Computed values

double perovskite Ba2NiMoO6 (Fm-3m) | r²SCAN+U | free path beyond which half of the heat is carried at 300 K by the Boltzmann equation in r2SCAN+U 32.1 nm | share of the heat-carrying phonons' scattering that is by four-phonon collisions at 300 K by the Boltzmann equation in r2SCAN+U 6.9 % | rise in the lattice thermal conductivity in r2SCAN+U at 300 K with one isotope of each element 1.61 %
NiTcSb2O6 (C2/c) | r²SCAN+U | free path beyond which half of the heat is carried at 300 K by the Boltzmann equation in r2SCAN+U 40.1 nm | share of the heat-carrying phonons' scattering that is by four-phonon collisions at 300 K by the Boltzmann equation in r2SCAN+U 5.2 %
CrOF (Pmn2_1) | r²SCAN+U | free path beyond which half of the heat is carried at 300 K by the Boltzmann equation in r2SCAN+U 41.0 nm | share of the heat-carrying phonons' scattering that is by four-phonon collisions at 300 K by the Boltzmann equation in r2SCAN+U 5.0 % | share of the lattice thermal conductivity in r2SCAN+U at 300 K that is left in grains of 50 nm 51.9 %
MgNi2O4 (I41/amd) | r²SCAN+U | free path beyond which half of the heat is carried at 300 K by the Boltzmann equation in r2SCAN+U 78.5 nm | share of the heat-carrying phonons' scattering that is by four-phonon collisions at 300 K by the Boltzmann equation in r2SCAN+U 2.3 %